Computed values

With HSE06, we obtain for Va_O-Si_Hf in monoclinic hafnium(IV) oxide (P21/c) (charge +1, spin 1/2, on the O site with 3 Hf at a mean 2.08 Å, about C1 symmetry, nucleus: Hf with 7 O at 2.02 to 2.36 Å, 3.46 Å from the atom with the most spin) (remark: this charge is never the stable one) a spin density integrated over the atom's Voronoi cell of 0.003 electrons and a d-orbital spin population in the atom's PAW sphere of 0.002 electrons.
Calculations on Sn_Si-In_Si in elemental silicon-I (charge 0, spin 1/2, about C3v symmetry, nucleus: Si with 4 Si at 2.34 to 2.36 Å, 7.87 Å from the atom with the most spin, mean of 3 alike) with DD-PBE0 on HSE06 geometries yield a spin density integrated over the atom's Voronoi cell of 0.013 electrons.
With HSE06, we obtain for O_i-Va_Si in beta-trisilicon tetranitride (charge +3, spin 1/2, about C1 symmetry, nucleus: Si with 4 N at 1.72 to 1.83 Å, 2.74 Å from the atom with the most spin) a spin density integrated over the atom's Voronoi cell of 0.011 electrons, a net s-electron spin within the atom's projector augmented-wave sphere of 0.002 electrons, a p-orbital spin population in the atom's PAW sphere of 0.005 electrons and a d-orbital spin population in the atom's PAW sphere of 0.003 electrons.
Calculations on Cu_Si in sinoite (disilicon dinitride oxide) (charge -1, spin 1, about C1 symmetry, nucleus: Cu with 1 O at 1.82 Å and 3 N at 1.87 to 1.91 Å, part of the defect and with the most spin) with DD-PBE0 on HSE06 geometries yield a spin density integrated over the atom's Voronoi cell of 1.032 electrons.
Calculations on B_Si-B_C in 4H-carborundum (4H polytype, charge -1, spin 1/2, on the hexagonal site of Si and the quasi-cubic site of C, about Cs symmetry, nucleus: Si with 4 C at 1.88 to 1.90 Å, 4.65 Å from the atom with the most spin, mean of 2 alike) with r²SCAN on HSE06 geometries yield a spin density integrated over the atom's Voronoi cell of 0.020 electrons.
With PBEsol on HSE06 geometries, we obtain for Va_Si in zinc-blende Si0.5Ge0.5 (an ordered alloy, charge +1, spin 1/2, about C3v symmetry, nucleus: Ge with 4 Si at 2.40 to 2.41 Å, 4.0 Å from the atom with the most spin, mean of 3 alike) (remark: sensitive to the k-mesh) a spin density integrated over the atom's Voronoi cell of 0.032 electrons.
Calculations on Va_Si-As_Si in alpha-quartz silicon(IV) oxide (charge 0, spin 1/2, about C1 symmetry, nucleus: Si with 4 O at 1.60 to 1.62 Å, 3.6 Å from the atom with the most spin) with DD-PBE0 on HSE06 geometries yield a spin density integrated over the atom's Voronoi cell of 0.000 electrons.
With r²SCAN on HSE06 geometries, we obtain for Va_O-N_O in hafnon (hafnium(IV) silicate) (charge 0, spin 1/2, about Cs symmetry, nucleus: Hf with 1 N at 2.11 Å and 7 O at 2.12 to 2.33 Å, 3.54 Å from the atom with the most spin) (remark: this charge is never the stable one) a spin density integrated over the atom's Voronoi cell of 0.023 electrons.
With HSE06, we obtain for Va_Zr-Va_O in ordered Hf0.5Zr0.5O2 (Pc) (polar orthorhombic phase, Hf and Zr in alternate (001) planes, charge -1, spin 1/2, on the O site with 1 Hf and 2 Zr at a mean 2.11 Å, about C1 symmetry, nucleus: Hf with 7 O at 2.09 to 2.23 Å, 2.09 Å from the atom with the most spin) (remark: this charge is never the stable one) a spin density integrated over the atom's Voronoi cell of -0.006 electrons and a d-orbital spin population in the atom's PAW sphere of -0.007 electrons.
Calculations on Cl on C's site in C (Fd-3m) (charge 0, spin 3/2, about C2v symmetry, nucleus: C with 4 C at 1.52 to 1.55 Å, 2.3 Å from the atom with the most spin, mean of 2 alike) with r²SCAN on HSE06 geometries (remark: the ground state is unsure) yield a spin density integrated over the atom's Voronoi cell of 0.022 electrons.
With HSE06, we obtain for Co_Zn in wurtzite zinc monoxide (P63mc) (charge 0, spin 3/2, about C3v symmetry, nucleus: Co with 4 O at 1.97 to 1.99 Å, part of the defect and with the most spin) a spin density integrated over the atom's Voronoi cell of 2.730 electrons, a net s-electron spin within the atom's projector augmented-wave sphere of 0.009 electrons, a p-orbital spin population in the atom's PAW sphere of 0.047 electrons and a d-orbital spin population in the atom's PAW sphere of 2.628 electrons.
With PBEsol on HSE06 geometries, we obtain for Ga_i in 3C-gallium monophosphide (charge +2, spin 1/2, about Td symmetry, nucleus: P with 4 Ga at 2.35 to 2.36 Å, 9.74 Å from the atom with the most spin, mean of 12 alike) a spin density integrated over the atom's Voronoi cell of 0.004 electrons.